DFT results

PBEsol+D3 predicts that neutral As_P in In4PAsSb2 (P-4m2, No. 115) (32-atom supercell, referenced to the pure elements) (remark: doubtful: it includes the strain energy of another functional's geometry) has a defect formation energy of -0.2 eV.
r2SCAN+rVV10 gives Ti6CoCu (I4/mmm, No. 139) an electronic DOS in a window of about ±0.2 eV centered on the Fermi energy of 0.913 states/eV per atom.
HSE predicts that a neutral Zn vacancy in La2CdZnAs2O2 (P-4m2) (32-atom cell, from the pure elements) (remark: doubtful: it includes the strain energy of another functional's geometry) has a defect formation energy of 1.8 eV.
GGA-PBEsol gives neutral v_Al (site 1 of 3) in InAl3P4 (R3m, No. 160) (32-atom simulation cell) (remark: doubtful: the moment doesn't fit the electron count, so bands are partly filled on this k-mesh) a M_tot per cell of 1.222 Bohr magnetons and a maximum atom-resolved spin moment of 0.165 Bohr magnetons.